r2SCAN predicts that Zr5ReOs4 (R-3m) has an orientationally averaged coefficient of linear thermal expansion α_L at 300 K from fully quasiharmonic r²SCAN calculations of 5.7 ppm/K and a fraction of the positive contribution to thermal expansion canceled by modes with negative Grüneisen parameters at 300 K (r2SCAN) of 0.00 %. r2SCAN gives trigonal YPtSbO₆ (P312, #149) an orientationally averaged coefficient of linear thermal expansion α_L at 300 K from fully quasiharmonic r²SCAN calculations of 4.1 ppm/K and a fraction of the positive contribution to thermal expansion canceled by modes with negative Grüneisen parameters at 300 K (r2SCAN) of 6 %. r2SCAN predicts that rhombohedral AuScO₂ (R-3m, #166) has an orientationally averaged coefficient of linear thermal expansion α_L at 300 K from fully quasiharmonic r²SCAN calculations of 5.8 ppm/K, a fraction of the positive contribution to thermal expansion canceled by modes with negative Grüneisen parameters at 300 K (r2SCAN) of 12 % and a r2SCAN lattice thermal conductivity to linear CTE ratio κ_L/α at 300 K of 3.11 MW/m. r2SCAN gives hexagonal NaSrBi (P-62m, #189) an orientationally averaged coefficient of linear thermal expansion α_L at 300 K from fully quasiharmonic r²SCAN calculations of 21.8 ppm/K, a fraction of the positive contribution to thermal expansion canceled by modes with negative Grüneisen parameters at 300 K (r2SCAN) of 0.00 % and an adiabatic temperature rise per unit pressure at 300 K from r2SCAN of 14.7 K/GPa. r2SCAN predicts that cubic CsMgF₃ (Pm-3m, #221) has an orientationally averaged coefficient of linear thermal expansion α_L at 300 K from fully quasiharmonic r²SCAN calculations of 24.9 ppm/K and a fraction of the positive contribution to thermal expansion canceled by modes with negative Grüneisen parameters at 300 K (r2SCAN) of 0.00 %. r2SCAN+rVV10 gives trigonal Be₃PoTe₂ (P3m1, #156) an orientationally averaged coefficient of linear thermal expansion α_L at 300 K from fully quasiharmonic r²SCAN calculations of 8.3 ppm/K and a fraction of the positive contribution to thermal expansion canceled by modes with negative Grüneisen parameters at 300 K (r2SCAN) of 1 %. r2SCAN predicts that Lu2MoO6 (P2/c) has an orientationally averaged coefficient of linear thermal expansion α_L at 300 K from fully quasiharmonic r²SCAN calculations of 8.0 ppm/K and a fraction of the positive contribution to thermal expansion canceled by modes with negative Grüneisen parameters at 300 K (r2SCAN) of 0.00 %. r2SCAN gives triclinic Be₆TiGe₂O₁₂ (P-1, #2) an orientationally averaged coefficient of linear thermal expansion α_L at 300 K from fully quasiharmonic r²SCAN calculations of 2.9 ppm/K and a fraction of the positive contribution to thermal expansion canceled by modes with negative Grüneisen parameters at 300 K (r2SCAN) of 15 %. r2SCAN predicts that monoclinic Ca₃V₂O₈ (C2/c, #15) has an orientationally averaged coefficient of linear thermal expansion α_L at 300 K from fully quasiharmonic r²SCAN calculations of 13.4 ppm/K and a fraction of the positive contribution to thermal expansion canceled by modes with negative Grüneisen parameters at 300 K (r2SCAN) of 2 %. As measured, Ca3V2O8 (II, trigonal, R3c) has a linear thermal expansion coefficient of 11.8 10⁻⁶/K (along c, 293 K). r2SCAN gives hexagonal Pd₃Cu₃Sn₂ (P-6m2, #187) an orientationally averaged coefficient of linear thermal expansion α_L at 300 K from fully quasiharmonic r²SCAN calculations of 21.8 ppm/K and a fraction of the positive contribution to thermal expansion canceled by modes with negative Grüneisen parameters at 300 K (r2SCAN) of 0.00 %. r2SCAN predicts that tetragonal YCoC (P4₂/mmc, #131) has an orientationally averaged coefficient of linear thermal expansion α_L at 300 K from fully quasiharmonic r²SCAN calculations of 5.6 ppm/K and a fraction of the positive contribution to thermal expansion canceled by modes with negative Grüneisen parameters at 300 K (r2SCAN) of 12 %. r2SCAN predicts that orthorhombic ThOs₂P₂ (Pnma, #62) has an orientationally averaged coefficient of linear thermal expansion α_L at 300 K from fully quasiharmonic r²SCAN calculations of 6.9 ppm/K and a fraction of the positive contribution to thermal expansion canceled by modes with negative Grüneisen parameters at 300 K (r2SCAN) of 0.00 %. r2SCAN gives Sc2Fe3Co (P4332) an orientationally averaged coefficient of linear thermal expansion α_L at 300 K from fully quasiharmonic r²SCAN calculations of 9.7 ppm/K, a fraction of the positive contribution to thermal expansion canceled by modes with negative Grüneisen parameters at 300 K (r2SCAN) of 0.00 % and a r2SCAN estimate of the isochoric thermal pressure slope dP_th/dT at high T of 3.80 MPa/K. r2SCAN predicts that ScSbO4 (P21/c) has an orientationally averaged coefficient of linear thermal expansion α_L at 300 K from fully quasiharmonic r²SCAN calculations of 3.9 ppm/K, a fraction of the positive contribution to thermal expansion canceled by modes with negative Grüneisen parameters at 300 K (r2SCAN) of 2 % and a r2SCAN lattice thermal conductivity to linear CTE ratio κ_L/α at 300 K of 5.62 MW/m. r2SCAN gives AlSbO4 (I41md) an orientationally averaged coefficient of linear thermal expansion α_L at 300 K from fully quasiharmonic r²SCAN calculations of 4.7 ppm/K, a fraction of the positive contribution to thermal expansion canceled by modes with negative Grüneisen parameters at 300 K (r2SCAN) of 1 % and a r2SCAN lattice thermal conductivity to linear CTE ratio κ_L/α at 300 K of 6.39 MW/m. r2SCAN predicts that cubic Ta₃V₂WC (Fd-3m, #227) has an orientationally averaged coefficient of linear thermal expansion α_L at 300 K from fully quasiharmonic r²SCAN calculations of 5.3 ppm/K and a fraction of the positive contribution to thermal expansion canceled by modes with negative Grüneisen parameters at 300 K (r2SCAN) of 0.00 %.